DFT results

LDA predicts that Co5Pd in P-3m1 has a density of states within about 0.4 eV of the Fermi level of 1.108 states/eV per atom, a spin polarisation near the Fermi level of -34.57 % and a largest spin moment on one atom of 1.708 μB. PBEsol+SOC gives Co5PdCu2O2 in I4/mmm a density of states within about 0.4 eV of the Fermi level of 1.179 states/eV per atom, a largest spin moment on one atom of 1.301 μB and a largest orbital moment on one atom, in size of 0.119 μB.